First-principles data

TaNiB (P21/m) / r²SCAN / interband part of Im ε(ω) at a photon energy of 3 eV 19 / interband part of Im ε(ω) at a photon energy of 5 eV 10
MoCo2Zn (Fm-3m) / r²SCAN / interband part of Im ε(ω) at a photon energy of 0.5 eV 31 / interband part of Im ε(ω) at a photon energy of 0.75 eV 29 / interband part of Im ε(ω) at a photon energy of 1 eV 21 / interband part of Im ε(ω) at a photon energy of 1.25 eV 18 / interband part of Im ε(ω) at a photon energy of 1.5 eV 30 / interband part of Im ε(ω) at a photon energy of 2 eV 59
Hf2MoB2 (Immm) / r²SCAN / interband part of Im ε(ω) at a photon energy of 3 eV 14 / interband part of Im ε(ω) at a photon energy of 5 eV 8.7
TiPdPtZn (I-4m2) / r²SCAN / interband part of Im ε(ω) at a photon energy of 0.5 eV 63 / interband part of Im ε(ω) at a photon energy of 0.75 eV 42 / interband part of Im ε(ω) at a photon energy of 1 eV 34 / interband part of Im ε(ω) at a photon energy of 1.25 eV 32 / interband part of Im ε(ω) at a photon energy of 1.5 eV 27 / interband part of Im ε(ω) at a photon energy of 2 eV 26
Rh3Sb2As2 (P21/c) / r²SCAN / interband part of Im ε(ω) at a photon energy of 3 eV 17 / interband part of Im ε(ω) at a photon energy of 5 eV 9.6
Mg2In3Sn (Fmmm) / r²SCAN / interband part of Im ε(ω) at a photon energy of 3 eV 9.8 / interband part of Im ε(ω) at a photon energy of 5 eV 1.9
WNiRh2 (I4/mmm) / r²SCAN / interband part of Im ε(ω) at a photon energy of 0.5 eV 83 / interband part of Im ε(ω) at a photon energy of 0.75 eV 51 / interband part of Im ε(ω) at a photon energy of 1 eV 42 / interband part of Im ε(ω) at a photon energy of 1.25 eV 35 / interband part of Im ε(ω) at a photon energy of 1.5 eV 31 / interband part of Im ε(ω) at a photon energy of 2 eV 34
RbZn13 (Fm-3c) / r²SCAN / interband part of Im ε(ω) at a photon energy of 3 eV 17 / interband part of Im ε(ω) at a photon energy of 5 eV 3.3
La2MgIr4Si3 (P-4m2) / r²SCAN / interband part of Im ε(ω) at a photon energy of 0.5 eV 26 / interband part of Im ε(ω) at a photon energy of 0.75 eV 27 / interband part of Im ε(ω) at a photon energy of 1 eV 24 / interband part of Im ε(ω) at a photon energy of 1.25 eV 25 / interband part of Im ε(ω) at a photon energy of 1.5 eV 20 / interband part of Im ε(ω) at a photon energy of 2 eV 15
ScMgSn2 (I4/mmm) / r²SCAN / interband part of Im ε(ω) at a photon energy of 0.5 eV 68 / interband part of Im ε(ω) at a photon energy of 0.75 eV 55 / interband part of Im ε(ω) at a photon energy of 1 eV 26 / interband part of Im ε(ω) at a photon energy of 1.25 eV 26 / interband part of Im ε(ω) at a photon energy of 1.5 eV 29 / interband part of Im ε(ω) at a photon energy of 2 eV 31
Pd2Zn13 (C2/m) / r²SCAN / interband part of Im ε(ω) at a photon energy of 3 eV 15 / interband part of Im ε(ω) at a photon energy of 5 eV 4.6
ScRh4Zn3 (R-3m) / r²SCAN / interband part of Im ε(ω) at a photon energy of 0.5 eV 59 / interband part of Im ε(ω) at a photon energy of 0.75 eV 27 / interband part of Im ε(ω) at a photon energy of 1 eV 18 / interband part of Im ε(ω) at a photon energy of 1.25 eV 19 / interband part of Im ε(ω) at a photon energy of 1.5 eV 17 / interband part of Im ε(ω) at a photon energy of 2 eV 17
TmAuAl (Pnma) / r²SCAN / interband part of Im ε(ω) at a photon energy of 3 eV 9.3 / interband part of Im ε(ω) at a photon energy of 5 eV 8.6
La3Mg (I4/mmm) / r²SCAN / interband part of Im ε(ω) at a photon energy of 3 eV 7.4 / interband part of Im ε(ω) at a photon energy of 5 eV 3.4
Sc6Mg7 (R-3m) / r²SCAN / interband part of Im ε(ω) at a photon energy of 3 eV 7.7 / interband part of Im ε(ω) at a photon energy of 5 eV 6.5
Hf5AuSb3 (P63/mcm) / r²SCAN / interband part of Im ε(ω) at a photon energy of 3 eV 12 / interband part of Im ε(ω) at a photon energy of 5 eV 12
La2AlGe3 (Pmm2) / r²SCAN / interband part of Im ε(ω) at a photon energy of 3 eV 11 / interband part of Im ε(ω) at a photon energy of 5 eV 8.1
Ho2NiAs2 (P63/mmc) / r²SCAN / interband part of Im ε(ω) at a photon energy of 3 eV 10 / interband part of Im ε(ω) at a photon energy of 5 eV 9.4
Ti3Co2Ag (P4/mmm) / r²SCAN / interband part of Im ε(ω) at a photon energy of 3 eV 23 / interband part of Im ε(ω) at a photon energy of 5 eV 9.7
Y2Ni2Ga7Ge (I4mm) / r²SCAN / interband part of Im ε(ω) at a photon energy of 0.5 eV 67 / interband part of Im ε(ω) at a photon energy of 0.75 eV 47 / interband part of Im ε(ω) at a photon energy of 1 eV 36 / interband part of Im ε(ω) at a photon energy of 1.25 eV 34 / interband part of Im ε(ω) at a photon energy of 1.5 eV 31 / interband part of Im ε(ω) at a photon energy of 2 eV 30
Sr2MgNbO6 (Fm-3m) / r²SCAN / interband part of Im ε(ω) at a photon energy of 3 eV 0.04 / interband part of Im ε(ω) at a photon energy of 5 eV 5.4
Sr2RhCu3Sn4 (P-4m2) / r²SCAN / interband part of Im ε(ω) at a photon energy of 3 eV 9.1 / interband part of Im ε(ω) at a photon energy of 5 eV 6.5
Y3Zn2Al7 (R-3m) / r²SCAN / interband part of Im ε(ω) at a photon energy of 3 eV 18 / interband part of Im ε(ω) at a photon energy of 5 eV 6.7
Zr6RuN4 (Cmcm) / r²SCAN / interband part of Im ε(ω) at a photon energy of 3 eV 9.1 / interband part of Im ε(ω) at a photon energy of 5 eV 7.5